1. Pbcn V2C(010) on F-43m BP(110): r2SCAN+rVV10 with HSE06 band edges (remark: this method failed a lab check: a barrier's change between two metals on one substrate) electron barrier 1.52 eV, hole barrier 0.43 eV
2. Fd-3m TiW(110) [bcc (110)] on F-43m InSb(110): r2SCAN+rVV10 with HSE06 band edges (remark: this method failed a lab check: a barrier's change between two metals on one substrate) electron barrier -0.52 eV, hole barrier 0.61 eV
3. Pnma Ni2Si(001) on P2/c ScTaO4(110): r2SCAN+rVV10 with HSE06 band edges (remark: this method failed a lab check: a barrier's change between two metals on one substrate) electron barrier 1.75 eV, hole barrier 4.04 eV
4. Pt3In/ZnS(110) stack: r2SCAN with HSE06 band edges (remark: this method failed its lab check) electron barrier 1.78 eV, hole barrier 1.58 eV
5. PdIn/ZnTe(001) stack: r2SCAN with HSE06 band edges (remark: this method failed a lab check: a barrier's change between two contacts on one III–V crystal; this method failed a lab check: a barrier's change between two nitrides or other such compounds on Si or Ge) electron barrier 1.27 eV, hole barrier 0.69 eV
6. MgIn/O-terminated diamond(001) stack: r2SCAN with HSE06 band edges (remark: this method failed its lab check) electron barrier 4.33 eV, hole barrier 0.97 eV
7. Si(001)/Pt2Si(001) heterointerface with B atoms occupying Si sites, areal density 1.69 × 10¹⁴ cm⁻²: r²SCAN (remark: the Fermi level reaches a band edge; an idealized interface; this method failed its lab check) electron barrier 0.76 eV, hole barrier 0.02 eV
8. Sn(110)/SrCaSi(001) contact: r2SCAN+rVV10 with HSE06 band edges (remark: this method failed a lab check: a barrier's change between two metals on one substrate) electron barrier 0.59 eV, hole barrier 0.25 eV
9. 1L GaS/Al(110) interface: r2SCAN+rVV10 with HSE06 band edges (remark: this method failed a lab check: a barrier's change between two contacts, against spectra) electron barrier 0.487 eV, hole barrier 2.788 eV
10. YB12/InGaP2(001) stack: r2SCAN with HSE06 band edges (remark: this method failed its lab check) electron barrier 0.34 eV, hole barrier 1.39 eV
11. TiCu/AlSb(001) stack: r2SCAN with HSE06 band edges (remark: this method failed its lab check) electron barrier 0.84 eV, hole barrier 0.73 eV
12. YNi3/GaN(000-1) stack: r2SCAN with HSE06 band edges (remark: this method failed its lab check) electron barrier 0.84 eV, hole barrier 2.31 eV